Simulation summary

| Formula | Functional | Remark | Result |
|---|---|---|---|
| non-crystalline InAgTe (atomic ratio In:Ag:Te = 18:14:68) | r2SCAN+rVV10 | a learned potential made the glass | harmonic heat capacity (100 K) 0.172 J/(g K); harmonic heat capacity (150 K) 0.188 J/(g K); harmonic heat capacity (200 K) 0.195 J/(g K); harmonic heat capacity (250 K) 0.198 J/(g K); harmonic heat capacity (300 K) 0.199 J/(g K); harmonic heat capacity (400 K) 0.201 J/(g K) |
| non-crystalline GeTeSe (atomic ratio Ge:Te:Se = 49:11:40) | r2SCAN+rVV10 | a learned potential made the glass | harmonic heat capacity (100 K) 0.221 J/(g K); harmonic heat capacity (150 K) 0.261 J/(g K); harmonic heat capacity (200 K) 0.279 J/(g K); harmonic heat capacity (250 K) 0.288 J/(g K); harmonic heat capacity (300 K) 0.294 J/(g K); harmonic heat capacity (400 K) 0.299 J/(g K) |
| amorphous Nb68Ti32 oxide | r2SCAN+rVV10 | a learned potential made the glass | harmonic heat capacity (500 K) 0.632 J/(g K); harmonic heat capacity (600 K) 0.656 J/(g K) |
| non-crystalline SbSe (atomic ratio Sb:Se = 56:44) | r2SCAN+rVV10 | a learned potential made the glass | harmonic heat capacity (100 K) 0.191 J/(g K); harmonic heat capacity (150 K) 0.216 J/(g K); harmonic heat capacity (200 K) 0.227 J/(g K); harmonic heat capacity (250 K) 0.232 J/(g K); harmonic heat capacity (300 K) 0.235 J/(g K); harmonic heat capacity (400 K) 0.238 J/(g K) |